Simulation summary

r2SCAN on HSE06 geometries predicts that the Si–Y complex (Si(Hf)–Y(Hf)) in ferroelectric orthorhombic hafnium oxide (charge 0, spin 1/2, about C1 symmetry, nucleus: Y with 8 O at 2.21 to 2.81 Å, part of the defect, 4.44 Å from the atom with the most spin) (remark: a lower, rearranged state exists; the electron may be partly the host's own) has a spin density integrated over the atom's Voronoi cell of 0.000 electrons.